Calculated properties

At the GGA-PBEsol level, cubic Ba2MnNbO6 [Fm-3m] (antiferromagnetic order between adjacent (111) planes) shows an average volume per atom of 13.0 Å^3/atom.
According to HSEsol, trigonal Ga3B3As4P2 [P3m1] has a calculated band-gap energy of 0.79 eV.
According to r2SCAN meta-GGA, PtRh3Al4 [Im-3m] (on the lattice of PtNi3Al4) has an average nearest-neighbor distance ⟨dNN⟩ of 2.533 Å and a Rh-site bond length averaged over the 8 nearest neighbours of 2.533 Å.
At the BEEF-vdW level, C10H8Br2F2Sb2Pt [P-1] (remark: doubtful: it includes the strain energy of another functional's geometry) shows a ΔEf of -0.05 eV per atom.
At the r2SCAN meta-GGA level, rhombohedral Mg2In3GaO8 [R-3m] shows a harmonic mean of the directional hole effective masses of 1.360 mₑ.
According to rVV10, triclinic NiTa2Br12 [P-1] (remark: without LO-TO splitting) has a maximum zone-center phonon frequency (no LO-TO splitting) of 245 1/cm.
According to GGA-PBEsol, VSn [P6/mmm] (+2% biaxial strain in the (10-10) plane, other dimensions held) has an electronic density of states near the Fermi level (within about 0.2 eV) of 0.863 states/eV per atom, a strain energy of 12.80 meV per atom and a half-trace of the in-plane stress tensor (compression negative) of 5.194 GPa.
At the r²SCAN+SOC level, monoclinic Ti3Si5Ge [C2] shows an average volume per atom of 14.3 Å^3/atom.
According to r2SCAN meta-GGA, tetragonal Hf3NbO8 [P-4m2] (-2.25% equibiaxial strain in (001)) has a half-trace of the in-plane stress tensor (compression negative) of -15.13 GPa.
At the r²SCAN+rVV10 level, rhombohedral Ge3Sc2Se3Te3 [R3m] shows a length of lattice vector a of 3.951 Å, a unit-cell edge length c of 64.38 Å, a mass per unit volume of 5.308 g cm⁻³, an average nearest-neighbor distance ⟨dNN⟩ of 2.717 Å, a minimum distance from Sc to its nearest neighbors of 2.648 Å and a longest Sc bond length in the first coordination shell of 2.985 Å.
According to HSE06 hybrid DFT, orthorhombic Pb3ZnSSe3 [Amm2] (at a pressure of 1.5 GPa) has an average volume per atom of 26.9 Å^3/atom.
According to rMS-RPBEl, tetragonal MnCoIn [I4mm] has a ΔEf of -0.06 eV per atom.
At the vdW-DF-cx level, tetragonal FeRh2In3 [P4/mmm] (remark: not the ground state) shows an electronic density of states near the Fermi level (within about 0.2 eV) of 0.707 states/eV per atom, a spin polarization near the Fermi level of -43.84 % and a maximum atom-resolved spin moment of 2.404 μB.
According to SevenNet-l3i5 (machine-learned potential), LuCu6S8 [Fm-3m] has a bulk modulus B of 73 GPa.
According to GGA-PBEsol, trigonal InMnVF6 [P312] has a net magnetization of 0.78 μB/atom.
According to DFT-LDA, hexagonal Ba5Ga5Sn [P-6m2] (+3.6% equibiaxial strain in (0001)) has an average volume per atom of 29.8 Å^3/atom.